Calculated properties

* Cs3Ca2PuCl9 in P-3m1: r2SCAN+rVV10 abs(m_spin) on Pu (SOC) 5.22 μB
* NiScGaO4 in Imma: r2SCAN+U Pugh's ratio B/G 2.30, longitudinal speed of sound 7.68 km/s, sound velocity vT (shear mode) 4.03 km/s, average sound speed v_avg 4.51 km/s, Debye characteristic temperature 607 K, glass limit of κ_lat 1.8 W/m-K
* AgGa2Te4 in P-42m: r2SCAN+rVV10 average Bader volume of Ag 24.6 Å3, average Bader volume of Ga 17.8 Å3, average Bader volume of Te 39.0 Å3
* UHBrCl in R3m: DFT-HSE06 computed electronic band gap 2.3 eV
* RbReO3S in P21/c: DFT-r2SCAN electron DOS mass mde 5.8 m_0, electron effective density of states (Nc) at 300 K 3.5e+20 per cm³, ΔE to next CB 0.00 eV, hole mass 4.6 m_0, hole DOS mass mdh 11 m_0, 300 K effective density of valence-band states NV 9.6e+20 per cm³
* Rb3GeSe3 in C2/m: r2SCAN+rVV10 shifted to the HSE06 gap long-wavelength limit of the optical refractive index n∞ 2.08, optical permittivity ε_opt 4.33, refractive index at 589 nm 2.22, long-wavelength birefringence 0.039, birefringence value (Δn) at λ = 589 nm 0.022, Abbe number Vd 8.2
* Sr3Ca12Al in P4/mmm: DFT-r2SCAN bulk elastic modulus 18 GPa
* Sr2Pd2ZnGa in Ibam: DFT-r2SCAN EFG Vzz (Sr) 0.76 ×10²¹ V/m², ηQ(Sr) 0.58, absolute value of eQV_zz/h at the strontium nucleus 5.63 MHz, position of the highest-frequency peak in the strontium NQR spectrum 0.912 MHz, EFG Vzz (Pd) 1.56 ×10²¹ V/m², ηQ(Pd) 0.93
* CsHgScI6 in C2: r2SCAN+rVV10 average Bader volume of Cs 41.5 Å3, average Bader volume of Hg 25.4 Å3, average Bader volume of Sc 11.6 Å3, average Bader volume of I 52.5 Å3
* Np4PuS10 in I4/m, Mössbauer signal from 237Np nuclei: DFT-r2SCAN Np isomer shift δ (vs. NpAl2) 3 mm/s
* TaWSi in Pnma: DFT-r2SCAN ⟨ε2^inter⟩ (800–2500 nm) 44
* Co5RhO8 in R-3m: r2SCAN+U average Bader charge of Co 1.46 e, average Bader charge of Rh 1.36 e, average Bader charge of O -1.08 e
* NaTa2Te4 in C2/m: r2SCAN+rVV10 reflectance at 450 nm 34 %, reflectance at 550 nm 33 %, reflectance at 633 nm 35 %, reflectance at 650 nm 34 %
* Rb2PdPu3O12 in R-3: r2SCAN+U Pd local moment 0.05 μB, Pu local moment 1.97 μB
* Ti2VGa3 in Immm: DFT-r2SCAN (remark: metallic, and in good metals electrons carry most of the heat) Pugh's ratio B/G 1.85, longitudinal speed of sound 5.73 km/s, sound velocity vT (shear mode) 3.21 km/s, average sound speed v_avg 3.58 km/s, Debye characteristic temperature 426 K, glass limit of κ_lat 1.1 W/m-K
* RbOsF8 in P4/nmm: DFT-r2SCAN largest sphere-integrated spin magnetisation 0.47 μB
* ilmenite-type LiAsO3: r2SCAN shifted to the HSE06 gap E_onset (direct absorption, α = 1/μm) 6.07 eV, computed excess of the optical onset over the energy gap 0.22 eV, E_onset (direct absorption, α = 10/μm) 6.52 eV, optical absorption coefficient for vertical transitions at a wavelength of 589 nm 0.00 per μm, limiting efficiency of a 0.5-micrometre-thick solar cell based on the direct absorption spectrum 0.0 %
* Sn2SbSe in P4mm: r2SCAN+rVV10 density of states at the Fermi energy 0.25 per eV per atom
* NpPS4 in I41/acd: DFT-r2SCAN enthalpy of formation -1.2 eV/atom
* Mg2AuGe in Pmmn: DFT-r2SCAN reflectance at 450 nm 75 %, reflectance at 550 nm 80 %, reflectance at 633 nm 81 %, reflectance at 650 nm 81 %
* Y4PtPTe2 in P2/m: r2SCAN+rVV10 atomic volume 26 Å^3/atom
* Ti6Ru5Rh in Immm: DFT-r2SCAN enthalpy of formation -0.8 eV/atom
* RbAg7Br12 in Im-3: r2SCAN+rVV10 density of states at the Fermi energy 0.82 per eV per atom
* Cs2Pu3O8(TeO3)2 in P-1: r2SCAN+U Pu–O nearest-neighbor distance 1.77 Å, Te–O nearest-neighbor distance 1.86 Å, Cs–O nearest-neighbor distance 3.02 Å